Simulation summary

Compound & Space group & System & Functional & Remark & Result \\
\hline
cubic Zn$_4$SeS$_3$ & P-43m, no. 215 & chromium in an interstitial position, ordered phase of the alloy, optimal growth conditions for incorporation, Cr chemical potential -0.06 eV relative to its elemental reference & r²SCAN with HSE06 band edges & a lower state may be missing; an unsure finite-size correction; not checked against measurements & formation energy with Fermi level at valence band top (charge +3) -0.70 eV \\
electron-impact dissociative ionization of gaseous SeH(hmds) to neutral SeH and a rearranged hmds⁺ cation, with 2 electrons leaving & - & hmds: bis(trimethylsilyl)amido & PBE0-D3(BJ)//ωB97X-D3(BJ) & not checked against measurements & thermochemical threshold energy at 0 K 8.13 eV \\
diamond cubic Si & - & pair made of a substitutional carbon dopant and a substitutional indium dopant, charge 0, spin 1/2, about Cs symmetry, nucleus: C with 3 Si at 1.94 to 1.95 Å and 1 In at 2.31 Å, part of the defect, 4.17 Å from the atom with the most spin & HSE06 & the cell is far too small for this state & isotropic ¹³C hyperfine coupling a -0.83 MHz; axial ¹³C hyperfine coupling b (A∥ = a + 2b) 1.26 MHz; net spin on the atom (in its Voronoi cell) 0.008 electrons; net p spin on the atom (in its PAW sphere) 0.005 electrons \\
cubic GaAl$_3$P$_4$ & P-43m, no. 215 & substitutional cerium on the gallium site, atomically ordered alloy & r²SCAN & - & distance from the Ce atom to its nearest neighbour, P (charge +1) 2.66 Å; displacement of the Ce atom from the lattice site (charge +1) 0.12 Å; distance from the Ce atom to its nearest neighbour, P (charge 0) 2.72 Å; displacement of the Ce atom from the lattice site (charge 0) 0.08 Å \\
bare Ru(0001) & - & band of the symmetric Ru-C stretch of CH2 bonded to C and three Ru (mixed with the skeletal bend at Ru bonded to C and 9 Ru; one mode per cell) at the reacting site before the step ZnEt* → Zn* + Et* (earlier: ZnEt2 dissociates at its bond to Et), 1.0 nm² cell & rev-vdW-DF2 & not checked against measurements & infrared intensity (per cell, field normal to the surface) 0.1 km/mol \\
non-crystalline HfO$_2$ layer over a non-crystalline InGaZn$_4$O$_7$ underlayer & - & O atom (bonded to 3 Hf at 1.96 to 2.17 Å; 3.1 Å from the defect's centre; 5.8 Å into the amorphous HfO2 from the other interface) at an O vacancy (charge +2; 3.7 Å into the amorphous HfO2 from the interface) in a stack & r²SCAN ΔSCF on HSE06 geometries & atoms' shifts narrowly missed their lab check; one small model of the interface; includes a wider rearrangement of the stack; atoms move off their sites; the defect has rebonded away from its first site & core-level O 1s binding-energy shift (relative to the mean line inside the amorphous HfO2 without the defect) 0.12 eV \\
gaseous Ir(NH2)2 & - & name: diamidoiridium & binary-encounter-Bethe (BEB) theory on G0W0 levels//ωB97X-D3(BJ) & not checked against measurements & total electron-impact ionization cross section at 8 eV 0.00384 Å²; total electron-impact ionization cross section at 10 eV 0.649 Å²; total electron-impact ionization cross section at 12 eV 1.89 Å²; total electron-impact ionization cross section at 15 eV 3.82 Å²; total electron-impact ionization cross section at 20 eV 6.69 Å²; total electron-impact ionization cross section at 30 eV 10.4 Å² \\
16-formula-unit rock-salt MgO cell with 2 Y on the Mg sublattice and 1 empty Mg site & - & minimum-energy configuration among those sampled, fully optimized, C2 symmetry, a ≤ b ≤ c in pseudocubic notation & GGA-PBEsol & the same calculation in PBEsol on the r2SCAN+rVV10 structure missed its lab check & optical permittivity along a 3.43; optical permittivity along b 3.43; optical permittivity along c 3.43 \\
Rh(CH$_2$CHCH$_2$)$_3$* dissociation into Rh(CH$_2$CHCH$_2$)$_2$* and CH$_2$CHCH$_2$* on Rh(100) & - & - & harmonic transition-state theory on optB88-vdW//rev-vdW-DF2 & the same calculation in rev-vdW-DF2 missed its lab check on barriers; a bond is so stretched that an adsorbate may be little more than its pieces; the path may not begin at the reactant's pose; it probably has a faster way to split; the saddle is mainly another motion than the bond's breaking & log10 of the forward rate constant in s⁻¹ (200 °C) 12.6; log10 of the forward rate constant in s⁻¹ (300 °C) 12.6; log10 of the forward rate constant in s⁻¹ (400 °C) 12.6 \\
a-InGaZnO (In:Ga:Zn = 2:3:1) & - & O atom (bonded to 3 In and 1 Ga; 2.94 Å from the defect) at interstitial H (charge +1; as a hydroxyl; nearest metals Ga at 2.5 Å, In at 2.6 Å, In at 2.8 Å, In at 2.8 Å and In at 3.1 Å) & r²SCAN & not checked against measurements; a learned potential made the glass; without the cell's charged background, about 0.2 eV higher per unit of positive charge; with the core hole its sign may differ & initial-state O 1s binding-energy shift (relative to its element's mean in the defect-free film) 0.03 eV; initial-state O 1s binding-energy shift (relative to the same atom without the defect) 0.01 eV \\
a-InGaZnO (In:Ga:Zn = 1:4:1) & - & Ga atom (neighbours O at 1.84, 1.92, 1.95 and 2.11 Å; H at 1.66 Å; nearest metal Ga at 2.86 Å; 1.66 Å from the defect) at interstitial H (charge -1; as H on metal; nearest metals Ga at 1.7 Å, Zn at 1.9 Å, Ga at 2.5 Å, Ga at 2.6 Å and Ga at 3.2 Å) & HSE06 on r²SCAN geometries & such values missed their lab check; a learned potential made the glass; usually not the lowest form at this charge & quadrupole coupling C_Q of ⁷¹Ga -20.7 MHz; field-gradient asymmetry η 0.62 \\
gaseous Mo(CH3N(CH3)NH)Br3 & - & - & ωB97M-V//ωB97X-D3(BJ) & the singlet is spin-contaminated, so the true gap may be twice this & energy of the singlet relative to the triplet 32.9 kJ/mol \\